At the DFT-r2SCAN level, Ag3PtRh3O8 [C2/m] shows an O 2p orbital occupancy per atom of 4.9 and an occupied O 2p band centre relative to the VBM of -4.95 eV.
At the r2SCAN+rVV10 level, hexagonal PdSn6Bi2 [P-62m, No. 189] shows a Bi 6s orbital occupancy per atom of 1.9, an occupied Bi 6s band centre relative to EF of -10.86 eV, a Bi 6p orbital occupancy per atom of 3.0 and an occupied Bi 6p band centre relative to EF of -3.14 eV.
At the DFT-r2SCAN level, monazite-type PbSeO4 shows a Pb 6s orbital occupancy per atom of 1.9, an occupied Pb 6s band centre relative to the VBM of -4.59 eV, a Pb 6p orbital occupancy per atom of 0.8, an occupied Pb 6p band centre relative to the VBM of -3.33 eV, a Se 4p orbital occupancy per atom of 1.4 and an occupied Se 4p band centre relative to the VBM of -5.35 eV.
At the r2SCAN+rVV10 level, trigonal Bi4SiSe7 [P-3m1, No. 164] shows a Bi 6s orbital occupancy per atom of 2.0, an occupied Bi 6s band centre relative to the VBM of -10.59 eV, a Bi 6p orbital occupancy per atom of 2.4, a Si 3p orbital occupancy per atom of 1.9, a Se 4p orbital occupancy per atom of 4.5 and an occupied Se 4p band centre relative to the VBM of -2.68 eV.